Calculated properties

According to DFT-r2SCAN, GaSb3O6 (space group P-1) has a formation energy from the elements of -1.53 eV per atom.

According to r2SCAN+rVV10, GdIn10GaGe6Te36 (space group P1) has a formation energy from the elements of -0.19 eV per atom.

At the DFT-PBEsol level, RhZnAl (space group I4mm) shows a formation energy from the elements of -0.57 eV per atom.

At the DFT-r2SCAN level, ZrSn (space group Cmcm) shows a formation energy from the elements of -0.50 eV per atom.

At the r2SCAN+U+rVV10 level, cuprite Cu2O shows a formation energy from the elements of -0.56 eV per atom. In experiments on Cu2O (Pn-3m), the formation enthalpy is -168.6 kJ/mol (cuprite, 298 K).

According to r2SCAN+U, Ti2TcO6 (space group P4_2/mnm) has a formation energy from the elements of -2.78 eV per atom.

According to DFT-r2SCAN, LiZnGaAs2 (space group P-4m2) has a formation energy from the elements of -0.52 eV per atom.

At the DFT-HSE06 level, Zn(NH2)2 (space group I-42d) shows a formation energy from the elements of -0.34 eV per atom. When Zn(NH2)2 (I41/acd) is measured, the formation enthalpy is -35 kcal/mol, or -0.217 eV/atom (powder).

At the DFT-r2SCAN level, Ca2NiO4 (space group Cmce) shows a formation energy from the elements of -2.27 eV per atom.

At the r2SCAN+U level, Ba3CdFe4(SO4)8 (space group P1) shows a formation energy from the elements of -1.95 eV per atom.

At the r2SCAN+rVV10 level, SnSiO2F4 (space group Cmme) shows a formation energy from the elements of -2.75 eV per atom.

According to DFT-r2SCAN, VMoC2 (space group P6_3/mmc) has a formation energy from the elements of -0.22 eV per atom.

At the r2SCAN+rVV10 level, Cs2ZnBe2Te4 (space group Ibam) shows a formation energy from the elements of -0.80 eV per atom.

According to r2SCAN+D4, BiAsSe3 (space group C2/m) has a formation energy from the elements of -0.25 eV per atom.

According to HSE06+D3, NiSn3Sb4 (space group I-42m) has a formation energy from the elements of 0.04 eV per atom.

According to DFT-r2SCAN, TaNbRu6 (space group Fm-3m) has a formation energy from the elements of -0.17 eV per atom.